DFT results

W₃Te₂S₄, two-dimensional crystal by DFT-PBE (remark: doubtful: it includes the strain energy of another functional's geometry) => enthalpy of mixing from the two-dimensional end members WTe₂ and WS₂ of the same structure type 7.764 meV per atom